Calculated properties

1. Si2Se3 (R-3m), fixed Ge2Se3 cell: rVV10 lowest optical phonon at the zone centre (negative if imaginary) -75.39 cm⁻¹
2. calcium magnesium oxide (CaMg7O8) (P3m1): r²SCAN lowest optical phonon at the zone centre (negative if imaginary) 130.1 cm⁻¹, mean electronic relative permittivity 2.892, long-wavelength refractive index (mean over directions) 1.701, birefringence (extraordinary less ordinary index) 0.016
3. intermetallic MgNi3Ag2 (P-3m1), fixed MgPd3Ag2 cell: GGA-PBEsol lowest optical phonon at the zone centre (negative if imaginary) 61.98 cm⁻¹
4. indium gallium phosphide (InGa6P7) (R3m), +2% (0001) biaxial strain, out-of-plane dimension fixed: r²SCAN lowest optical phonon at the zone centre (negative if imaginary) 42.42 cm⁻¹
5. PbCdSn2Se4 (P2/m), +1.6% biaxial strain in the (001) plane: r²SCAN lowest optical phonon at the zone centre (negative if imaginary) -34.10 cm⁻¹
6. YCoGa2 (Cmcm): HSE lowest optical phonon at the zone centre (negative if imaginary) 101.0 cm⁻¹
7. cobalt aluminum silicide (Co2AlSi2) (P-3m1), +1.5% equibiaxial strain in (10-10): r²SCAN lowest optical phonon at the zone centre (negative if imaginary) 208.7 cm⁻¹
8. intermetallic MnIn (P6/mmm): r²SCAN lowest optical phonon at the zone centre (negative if imaginary) 53.84 cm⁻¹
9. LaAuPd2 (R3m): HSE lowest optical phonon at the zone centre (negative if imaginary) 32.73 cm⁻¹
10. indium gallium aluminum arsenide (InGaAlAs3) (Cm): GGA-PBEsol lowest optical phonon at the zone centre (negative if imaginary) 60.48 cm⁻¹, mean lattice thermal conductivity at 300 K 17.78 W/(m K), mean lattice thermal conductivity at 300 K with a single isotope of each element 17.86 W/(m K)
11. B19 TiAu (Pmma), -2% equibiaxial strain in (100): HSE lowest optical phonon at the zone centre (negative if imaginary) 80.59 cm⁻¹
12. Ba2La2O5 (C2/m): r²SCAN lowest optical phonon at the zone centre (negative if imaginary) 69.59 cm⁻¹